Calculated properties

| compound | symmetry | case | functional | remark | result |
|---|---|---|---|---|---|
| [SbCl₂(OH)₃]²⁻ dissolved in water | - | roughly square pyramidal, singlet | B3LYP-D4/C-PCM with no outer waters | - | O-H bond length of the most positive H 0.974 Å; zero-point energy 104.9 kJ/mol; coordination number of Sb 5 |
| second intermediate in the aqueous cleavage of the Ge-O bond of Ge(OH)F2-OGe(OH)3 (a cluster model of GeO2) by HF with H3O⁺ | - | 3 further explicit waters, etchant at 1 mol/L, its parts already together, associative path; at this point: adduct | ωB97M-V/SMD//B3LYP-D4 | - | Ge-O Wiberg bond order (bond to the leaving group) 0.52; intrinsic atomic orbital charge on the central Ge 1.82 e; intrinsic atomic orbital charge on the leaving O -0.89 e |
| SnS-type SnSe monolayer | - | uniaxial strain ε = -2% (armchair), other in-plane axis fixed, optimized from a polar initial guess | r2SCAN+rVV10 | not checked against measurements | calculated band gap 1.3 eV |
| face-centered cubic Ir | - | Vac_Ir-mediated Nb_Ir diffusion, path: the lowest for long-range travel | PBEsol | - | migration barrier 2.70 eV |
| Ni3Sn-type LaAl₃ | P6₃/mmc | geometry optimized at the r²SCAN level | r2SCAN + Boltzmann transport with a constant mean free path | not checked against measurements | transverse orbital magnetoresistance Δρ/ρ (averaged over three axes, with field times mean free path at 100 T nm) 3.3 %; transverse orbital magnetoresistance Δρ/ρ (averaged over three axes, with field times mean free path at 1000 T nm) 72 %; longitudinal orbital magnetoresistance Δρ/ρ (averaged over three axes, with field times mean free path at 100 T nm) 1.4 %; longitudinal orbital magnetoresistance Δρ/ρ (averaged over three axes, with field times mean free path at 1000 T nm) 28 % |
| GaN | P63mc | inversion domain boundary of the type IDB* on (10-10), under 2% tensile biaxial strain in the plane | LDA on r2SCAN geometries | not checked against measurements | fault energy 264 mJ/m² |
| adsorbate-free Rh (111) facet | - | Cl atom (in CH3AlCl; bonded to Al, and to Rh of the surface) of reacted AlMe2Cl (split into CH3AlCl (on Rh) and CH3 (on Rh)), adsorbed at an areal density of 1.01/nm² | r2SCAN+rVV10 | other products may be lower | bond length Cl-Al 2.27 Å; bond length Cl-Rh (to the surface) 2.45 Å; height above the adsorbate-free surface's top heavy atom 2.5 Å |
| W native oxide, modeled as a-WO₃ with 4.1 OH/nm² | - | reaction O-H* + Ru(acac)2(CO)2 → O-Ru(acac)(CO)2* + Hacac (Ru(acac)2(CO)2 = bis(acetylacetonato)dicarbonylruthenium), surface cell area 1.46 nm², p = 10 Pa | transition-state theory on rev-vdW-DF2//r2SCAN+rVV10 | not checked against measurements; one patch of a glass that a learned potential made | Arrhenius activation energy of desorption of the gaseous product (250 °C) 0.62 eV; log10 of the rate constant of desorption of the gaseous product in s⁻¹ (250 °C) 12.7 |
| gaseous Ge(vinyl)4 | - | - | PBE0-D3(BJ) | - | dipole moment 0.17 D; HOMO energy -7.58 eV; calculated HOMO-LUMO gap 7.02 eV; zero-point energy 445.2 kJ/mol; standard entropy at 298 K 464 J/(mol K); harmonic wavenumber of the strongest infrared band 609 cm-1 |
| low-density amorphous InGaZnO₄ (5.53 g/cm³) | - | In atom (bonded to 5 O; 3.93 Å from the defect) at an O vacancy (charge +2; the missing O was bonded to 3 Ga and 1 Zn; nearest metals Ga at 2.1 Å, Zn at 2.3 Å, Ga at 2.4 Å, Ga at 2.4 Å and Ga at 3.1 Å) | LAK on r2SCAN geometries | such values missed their lab check, which had only other elements; a learned potential made the glass | quadrupole coupling C_Q of ¹¹⁵In 76 MHz |
| gas-phase electron-impact dissociative ionization Pd(O₂CH)₂ + e⁻ → O₂CH⁺ (rearranged) + Pd(O₂CH) + 2e⁻ | - | - | PBE0-D3(BJ)//ωB97X-D3(BJ) | not checked against measurements | thermochemical threshold energy at 0 K 10.88 eV |
| gas-phase EI fragmentation LuOF + e⁻ → [LuO]⁺ + F + 2e⁻ | - | - | B2GP-PLYP-D3(BJ)//ωB97X-D3(BJ) | not checked against measurements | thermochemical threshold energy at 0 K 12.45 eV |
| silicon vacancy on the silicon-terminated (111) face of C54-type TiSi₂ | - | ideal cut, with a the shortest axis and c the longest | r2SCAN | this method missed its lab check on pure metals' adatoms; another, rearranged cut of this plane is lower; the path runs obliquely to this direction | migration barrier (along [-110]) 1.32 eV; activation energy of diffusion, formation plus migration (along [-110], stoichiometric crystal at 300 °C) 1.84 eV; migration barrier (across [-110]) 1.32 eV; activation energy of diffusion, formation plus migration (across [-110], stoichiometric crystal at 300 °C) 1.84 eV |
| anatase (TiO₂) | - | substitutional bismuth impurity at the titanium site, Δμi = 0 for all elements, relative to the elemental phases | r2SCAN with HSE06 band edges | not checked against measurements | formation energy with Fermi level in mid gap 7.60 eV; most stable charge with Fermi level in mid gap 1 e |
| hcp Ru(0001) / 4 atomic planes of hcp Ti(0001) / hcp Ru(0001) junction | - | bottom-to-top order, 16:13:16 commensurate interface supercell (surface cells per layer), max. strain 1.5%, layer-to-layer twist of close-packed rows 14°, then 14° | PBEsol | the same calculation in r2SCAN missed its lab check; an idealized interface | work of adhesion (between the Ti and the upper Ru) 5.30 J/m² |
| hafnium zirconium oxide (HfZrO₄) | Pc | hydrogen interstitial defect, spin-polarized, total moment 1 μB at charge state 0 and 0 μB at charge state -1 | r2SCAN | one charge is never the lowest (negative U); this method missed its lab check | transition level above valence band (0/-1) 1.99 eV; transition level below conduction band (0/-1) 2.48 eV |
| the product complex of the gas-phase reaction HfCp2Cl2 + cyclo[NHSiH2NHSiH2] → Hf(cyclo[NSiH2NHSiH2])Cp2Cl + HCl | - | singlet; second reactant: a molecular model of a silazane ring of two Si; surface modeled: silicon nitride | r2SCAN-D4//ωB97X-D3(BJ) | not checked against measurements; a structure keeps a stray imaginary mode | enthalpy at 298 K relative to the separated reactants 32.5 kJ/mol |
| the reaction CH3C(CH2)CH3* → CH3C(CH2)CH2* + H* on Mo(111) | - | - | harmonic transition-state theory on RPBE//rev-vdW-DF2 | - | log10 of the forward rate constant in s⁻¹ (200 °C) 11.7; log10 of the forward rate constant in s⁻¹ (300 °C) 11.9; log10 of the forward rate constant in s⁻¹ (400 °C) 12.1; log10 of the backward rate constant in s⁻¹ (300 °C, per site at unit coverages) 7.2; log10 of the reaction probability per collision from the gas (300 °C) -4.1 |
| diamond-cubic Ge | Fd3̄m | oxygen interstitial defect, minimum-energy configuration at every charge state | HSE06 | - | change in formation energy at a hydrostatic volume change of -1.5% (charge 0) 96 meV; change in formation energy at a hydrostatic volume change of +1.5% (charge 0) -93 meV; change in formation energy at -2% biaxial strain in the (001) plane in the most favourable orientation (charge 0) 156 meV; change in formation energy at +2% biaxial strain in the (001) plane in the most favourable orientation (charge 0) -167 meV; change in formation energy at -1% strain under uniaxial stress along [110] in the most favourable orientation (charge 0) 0 meV; change in formation energy at +1% strain under uniaxial stress along [110] in the most favourable orientation (charge 0) -79 meV |
| alpha-quartz SiO₂ | - | substitutional gallium impurity at the silicon site complexed with a hydrogen interstitial defect, spin-polarized, total moment 0 μB at charge state 0 and 1 μB at charge state -1 | DD-r2SCAN | it has rearranged away from the named sites; one charge is never the lowest (negative U) | mass-weighted displacement ΔQ between the charge states (0/-1) 8.82 amu^½ Å; largest displacement of an atom between the charge states (0/-1) 0.87 Å |
| HfF₄ (amorphous) | - | ligand transfer F* + Hhfac → hfac* + HF, which hands hfac to a top Hf atom (originally bonded to 6 F), 1.39 nm² supercell | RPBE//r2SCAN+rVV10 | r2SCAN+rVV10 missed its lab check on barriers; a lower path may exist; one site of one small amorphous model; the saddle may be that of another motion | activation barrier (from the adsorbed state) 1.32 eV; transition-state energy (relative to the separated reactants) 1.46 eV; reverse barrier (from the adsorbed products) 0.01 eV |
| NO substituting for Se in freestanding monolayer 2H-WSe₂ | - | - | r2SCAN+rVV10 | not checked against measurements | formation energy when neutral (from N2 gas, O2 gas and solid Se) 0.87 eV |
| V_O near the a-Al₂O₃/a-InGaZn₄O₇ interface | - | 0.2 Å into the amorphous Al2O3 from interface 1, total charge +2, reaction: H in the O vacancy + H on a nearby anion → the vacancy + H2 | r2SCAN | one path at one site in one model; only H's modes are counted, with one too many at the saddle; not checked against measurements | zero-point correction to the forward barrier (with hydrogen) -0.110 eV; zero-point correction to the forward barrier (with deuterium) -0.078 eV; zero-point correction to the reverse barrier (with hydrogen) 0.004 eV; zero-point correction to the reverse barrier (with deuterium) 0.003 eV; zero-point correction to the reaction energy (with hydrogen) -0.114 eV; zero-point correction to the reaction energy (with deuterium) -0.080 eV |
| NiCl₂(101̄4) | - | reaction Ni* + 2 Cl* + 2 PMe3(g) → Ni vacancy + NiCl2(PMe3)2(g) at a top Ni atom (originally bonded to 5 Cl), 1.44 nm² supercell | r2SCAN+rVV10 | not checked against measurements; another spin state is close in energy | overall reaction energy per atom removed 0.04 eV |